Calculated properties

[PBE] Ga3AlN4 (P3m1), -1.5% uniaxial strain along [0001]: low-frequency dielectric constant = 10.1
[PW91] TaC (tantalum carbide) (P63/mmc, no. 194), at 3 GPa: density of states within about 0.2 eV of the Fermi energy = 0.408 states/eV per atom
[HSE06@PBE] GaTe, sheet, +3% uniaxial strain in its plane, at right angles to a shortest lattice vector: E_vac − E_CBM = 3.78 eV
[r²SCAN+rVV10] NbSi2 (niobium silicide) (Fm-3m, no. 225) (remark: doubtful: it includes the strain energy of another functional's geometry): E_form = 0.40 eV atom⁻¹ [experiment: NbSi2 (P6222): formation enthalpy = -138 kJ/mol (298 K)]
[PBE] wurtzite MgO (P63mc, no. 186): theoretical bandgap energy = 3.41 eV [experiment: MgO (Fm-3m): band gap = 7.6 eV]
[PBE] Ti4CN3 (C2/m, no. 12): density of states within about 0.2 eV of the Fermi energy = 0.380 states/eV per atom
[PET-OMAD-S (machine-learned potential)] TaVN2 (P-6): E_form = -1.26 eV atom⁻¹
[MACE-MPA-0 (machine-learned potential)] Ag-Cu-Al compound AgCuAl2 (P4/mmm, no. 123): lowest optical-branch frequency at the BZ center (negative for an imaginary mode) = 46.15 cm-1